## ZrAl8C7 (#166)
r2SCAN results
average linear thermal expansion coefficient at 100 K: 1.8 ppm/°C
average linear thermal expansion coefficient at 200 K: 4.2 ppm/°C
average linear thermal expansion coefficient at room temperature: 5.9 ppm/°C
average linear thermal expansion coefficient at 400 K: 6.9 ppm/°C
average linear thermal expansion coefficient at 500 K: 7.4 ppm/°C
average linear thermal expansion coefficient at 700 K: 8.0 ppm/°C

## sulvanite-type Cu3TaS4 (P-43m)
r2SCAN results
average linear thermal expansion coefficient at 1000 K: 15.3 ppm/°C

## B1 hafnium nitride
r2SCAN results
average linear thermal expansion coefficient at 100 K: 3.5 ppm/°C
average linear thermal expansion coefficient at 200 K: 5.6 ppm/°C
average linear thermal expansion coefficient at room temperature: 6.9 ppm/°C
average linear thermal expansion coefficient at 400 K: 7.5 ppm/°C
average linear thermal expansion coefficient at 500 K: 7.9 ppm/°C
average linear thermal expansion coefficient at 700 K: 8.2 ppm/°C
expt.: linear thermal expansion coefficient = 6.9 10⁻⁶/K (293 to 1373 K, porosity 3.1%)

## cubic BAs (F-43m)
r2SCAN results
average linear thermal expansion coefficient at 1000 K: 6.6 ppm/°C
average linear thermal expansion coefficient at 1300 K: 6.8 ppm/°C

## In6IrO12 (#148)
r2SCAN results
average linear thermal expansion coefficient at 100 K: 2.5 ppm/°C
average linear thermal expansion coefficient at 200 K: 5.0 ppm/°C
average linear thermal expansion coefficient at room temperature: 6.4 ppm/°C
average linear thermal expansion coefficient at 400 K: 7.1 ppm/°C
average linear thermal expansion coefficient at 500 K: 7.5 ppm/°C
average linear thermal expansion coefficient at 700 K: 7.8 ppm/°C

## Zr2Ga (#140)
r2SCAN results
average linear thermal expansion coefficient at 100 K: 6.4 ppm/°C
average linear thermal expansion coefficient at 200 K: 8.6 ppm/°C
average linear thermal expansion coefficient at room temperature: 9.2 ppm/°C
average linear thermal expansion coefficient at 400 K: 9.5 ppm/°C
average linear thermal expansion coefficient at 500 K: 9.7 ppm/°C
average linear thermal expansion coefficient at 700 K: 9.9 ppm/°C

## Rh2As (Fm-3m)
r2SCAN results
average linear thermal expansion coefficient at 100 K: 5.0 ppm/°C
average linear thermal expansion coefficient at 200 K: 7.6 ppm/°C
average linear thermal expansion coefficient at room temperature: 8.3 ppm/°C
average linear thermal expansion coefficient at 400 K: 8.6 ppm/°C
average linear thermal expansion coefficient at 500 K: 8.8 ppm/°C
average linear thermal expansion coefficient at 700 K: 8.9 ppm/°C

## ZrRhP (#62)
r2SCAN results
average linear thermal expansion coefficient at 1000 K: 9.4 ppm/°C
average linear thermal expansion coefficient at 1300 K: 9.5 ppm/°C

## NiPdGe (#129)
r2SCAN results
average linear thermal expansion coefficient at 1000 K: 13.0 ppm/°C
average linear thermal expansion coefficient at 1300 K: 13.0 ppm/°C

## orthorhombic CaVO3 (Pnma)
r2SCAN+U results
average linear thermal expansion coefficient at 100 K: 3.5 ppm/°C
average linear thermal expansion coefficient at 200 K: 6.6 ppm/°C
average linear thermal expansion coefficient at room temperature: 8.0 ppm/°C
average linear thermal expansion coefficient at 400 K: 8.6 ppm/°C
average linear thermal expansion coefficient at 500 K: 9.0 ppm/°C
average linear thermal expansion coefficient at 700 K: 9.3 ppm/°C

## ordered MgSe0.5S0.5 (#156)
r2SCAN results
average linear thermal expansion coefficient at 200 K: 4.3 ppm/°C
average linear thermal expansion coefficient at room temperature: 5.7 ppm/°C
average linear thermal expansion coefficient at 400 K: 6.3 ppm/°C
average linear thermal expansion coefficient at 500 K: 6.5 ppm/°C
average linear thermal expansion coefficient at 700 K: 6.8 ppm/°C
average linear thermal expansion coefficient at 1000 K: 6.9 ppm/°C

## Mo3Co3C (#227)
r2SCAN results
average linear thermal expansion coefficient at 100 K: 5.5 ppm/°C
average linear thermal expansion coefficient at 200 K: 8.0 ppm/°C
average linear thermal expansion coefficient at room temperature: 8.9 ppm/°C
average linear thermal expansion coefficient at 400 K: 9.4 ppm/°C
average linear thermal expansion coefficient at 500 K: 9.6 ppm/°C
average linear thermal expansion coefficient at 700 K: 9.9 ppm/°C

## B2 zirconium cobalt (#221)
r2SCAN results
average linear thermal expansion coefficient at 100 K: 4.9 ppm/°C
average linear thermal expansion coefficient at 200 K: 7.0 ppm/°C
average linear thermal expansion coefficient at room temperature: 7.5 ppm/°C
average linear thermal expansion coefficient at 400 K: 7.7 ppm/°C
average linear thermal expansion coefficient at 500 K: 7.8 ppm/°C
average linear thermal expansion coefficient at 700 K: 7.8 ppm/°C

## ordered Ga0.125Al0.875N (#8)
r2SCAN results
average linear thermal expansion coefficient at 1300 K: 5.8 ppm/°C

## Mg3ZnO4 (P4/mmm)
r2SCAN results
average linear thermal expansion coefficient at 1000 K: 14.0 ppm/°C
average linear thermal expansion coefficient at 1300 K: 14.1 ppm/°C

## YCoGe2 (#63)
r2SCAN results
average linear thermal expansion coefficient at 1000 K: 11.3 ppm/°C

## La5Sn3 (#193)
r2SCAN results
average linear thermal expansion coefficient at 100 K: 8.6 ppm/°C
average linear thermal expansion coefficient at 200 K: 9.6 ppm/°C
average linear thermal expansion coefficient at room temperature: 9.8 ppm/°C
average linear thermal expansion coefficient at 400 K: 9.9 ppm/°C
average linear thermal expansion coefficient at 500 K: 9.9 ppm/°C
average linear thermal expansion coefficient at 700 K: 9.9 ppm/°C

## huebnerite manganese tungstate
r2SCAN+U results
average linear thermal expansion coefficient at 1000 K: 9.2 ppm/°C
average linear thermal expansion coefficient at 1300 K: 9.3 ppm/°C

## MnCr2S4 (C2/m)
r2SCAN results
average linear thermal expansion coefficient at 1000 K: 12.1 ppm/°C

## ordered Cd0.75Zn0.25Se (#215)
r2SCAN+rVV10 results
average linear thermal expansion coefficient at 1000 K: 5.2 ppm/°C
average linear thermal expansion coefficient at 1300 K: 5.2 ppm/°C

## Ni2TiAl (#225)
r2SCAN results
average linear thermal expansion coefficient at 1000 K: 11.9 ppm/°C
average linear thermal expansion coefficient at 1300 K: 12.1 ppm/°C

## InAl3P4 (P-43m)
r2SCAN results
average linear thermal expansion coefficient at 100 K: 0.3 ppm/°C
average linear thermal expansion coefficient at 200 K: 2.7 ppm/°C
average linear thermal expansion coefficient at room temperature: 3.9 ppm/°C
average linear thermal expansion coefficient at 400 K: 4.5 ppm/°C
average linear thermal expansion coefficient at 500 K: 4.8 ppm/°C
average linear thermal expansion coefficient at 700 K: 5.1 ppm/°C

## CaNbO3 (#62)
r2SCAN results
average linear thermal expansion coefficient at 1000 K: 10.0 ppm/°C
average linear thermal expansion coefficient at 1300 K: 10.1 ppm/°C

## L12 NiPt3 (Pm-3m)
r2SCAN results
average linear thermal expansion coefficient at 1000 K: 12.3 ppm/°C
average linear thermal expansion coefficient at 1300 K: 12.5 ppm/°C